DFT results

[r2SCAN] tetragonal PdPtCu2 in P4/mmm (remark: doubtful: the average over energy may be far from the value at the Fermi level itself, and can even change the other way): average DOS within approximately ±0.4 eV of the Fermi level = 1.099 states/eV per atom
[rev-vdW-DF2] Cu3Au-type TaIr3, Fe replacing Ir (Fe(Ir)), 1/24 substitution: average DOS within approximately ±0.4 eV of the Fermi level = 0.481 states/eV per atom
[LDA] VIr7 in Fm-3m, neutral Ir vacancy (next to 12 Ir), 32-atom cell: average DOS within approximately ±0.4 eV of the Fermi level = 0.827 states/eV per atom
[HSE03] tetragonal Ti5Si3 in I4/mcm, neutral Ti-site vacancy (V(Ti)) (14-fold site), 32 atoms per supercell: average DOS within approximately ±0.4 eV of the Fermi level = 0.765 states/eV per atom
[r²SCAN+rVV10] rhombohedral Zr2TiVC4 in R3m: average DOS within approximately ±0.4 eV of the Fermi level = 0.268 states/eV per atom
[BEEF-vdW] hexagonal Ba4SrGaAl5 in P-6m2, neutral Al-site vacancy (V(Al)) (3-fold site), 33 atoms per supercell: average DOS within approximately ±0.4 eV of the Fermi level = 0.687 states/eV per atom
[HSE06] cubic Mg4LaY in F-43m, Li replacing Mg (Li(Mg)), 1/32 substitution: average DOS within approximately ±0.4 eV of the Fermi level = 0.793 states/eV per atom
[PBEsol] trigonal TaNb7N4 in P3m1, neutral Nb antisite on the Ta site (Nb(Ta)), 48 atoms per supercell: average DOS within approximately ±0.4 eV of the Fermi level = 0.405 states/eV per atom
[vdW-DF3-opt2] Sc2Au3In in P-3m1: average DOS within approximately ±0.4 eV of the Fermi level = 0.528 states/eV per atom
[PBEsol] orthorhombic HfZr3C2N2 in Pmm2, Nb replacing Zr (Nb(Zr)) (site 3 of 3), 1/12 substitution: average DOS within approximately ±0.4 eV of the Fermi level = 0.265 states/eV per atom
[rev-vdW-DF2] triclinic SrPt4ZnSb in P-1, neutral Pt interstitial (Pt(i)), 42 atoms per supercell: average DOS within approximately ±0.4 eV of the Fermi level = 0.331 states/eV per atom
[r2SCAN] triclinic AuSe6Br2 in P-1, neutral Se antisite on the Br site (Se(Br)), 27 atoms per supercell (remark: doubtful: the average over energy may be far from the value at the Fermi level itself, and can even change the other way): average DOS within approximately ±0.4 eV of the Fermi level = 0.298 states/eV per atom
[PBEsol] tetragonal Y2PdIn8 in P4/mmm, Ga replacing In (Ga(In)) (site 1 of 3), 1/24 substitution: average DOS within approximately ±0.4 eV of the Fermi level = 0.356 states/eV per atom
[r²SCAN+SOC] tetragonal Mg4ScSe5 in I4/mmm, Ca replacing Mg (Ca(Mg)) (site 2 of 2), 1/20 substitution: average DOS within approximately ±0.4 eV of the Fermi level = 0.216 states/eV per atom
[mBEEF] monoclinic Ti5Te8 in C2/m, neutral Te-site vacancy (V(Te)) (site 1 of 3), 26 atoms per supercell: average DOS within approximately ±0.4 eV of the Fermi level = 0.821 states/eV per atom
[PBEsol] monoclinic Sc4GeBiTe2 in P2/m: average DOS within approximately ±0.4 eV of the Fermi level = 0.374 states/eV per atom, Voigt–Reuss–Hill shear modulus = 40.77 GPa, Young's modulus E in the Hill approximation = 102.4 GPa, Voigt-Reuss-Hill Poisson ratio ν_VRH = 0.256, longitudinal wave speed cL in a polycrystal = 4.473 km s⁻¹, transverse sound velocity vt of the polycrystalline aggregate = 2.561 km s⁻¹
[PBEsol] trigonal ZrMo2SiC4 in P3m1: average DOS within approximately ±0.4 eV of the Fermi level = 0.384 states/eV per atom
[HSE06] hexagonal CaCu2Zn3 in P6/mmm, neutral Cu-site vacancy (V(Cu)), 36 atoms per supercell: average DOS within approximately ±0.4 eV of the Fermi level = 0.374 states/eV per atom
[HISS] cubic SrLaAuGe in F-43m, Sb replacing Ge (Sb(Ge)), 1/8 substitution: average DOS within approximately ±0.4 eV of the Fermi level = 0.356 states/eV per atom
[BEEF-vdW] monoclinic SrIrCuO5 in C2/c, neutral Ir-site vacancy (V(Ir)), 32 atoms per supercell (remark: doubtful: the cell, or its vacuum, may be too small for this result): average DOS within approximately ±0.4 eV of the Fermi level = 0.703 states/eV per atom, spin polarization near the Fermi level = 7.00 %, net spin magnetization integrated over the cell = 1.116 μB, largest local magnetic moment (spin contribution) = 0.397 μB
[r²SCAN+SOC] trigonal Mg2ScPd2 in P-3m1, Zn replacing Mg (Zn(Mg)), 1/12 substitution: average DOS within approximately ±0.4 eV of the Fermi level = 0.524 states/eV per atom
[PBEsol] PdNi3B2 in Fmm2, neutral Pd vacancy, 36-atom cell: average DOS within approximately ±0.4 eV of the Fermi level = 0.614 states/eV per atom
[AM05] hexagonal MnNi3 in P6_3/mmc, Fe replacing Mn (Fe(Mn)), 1/6 substitution: average DOS within approximately ±0.4 eV of the Fermi level = 1.266 states/eV per atom, spin polarization near the Fermi level = -1.90 %, net spin magnetization integrated over the cell = 29.06 μB, largest local magnetic moment (spin contribution) = 3.148 μB
[SOGGA] monoclinic BaAg6In6 in C2/m, neutral Ba antisite on the In site (Ba(In)) (site 3 of 3), 26 atoms per supercell: average DOS within approximately ±0.4 eV of the Fermi level = 0.363 states/eV per atom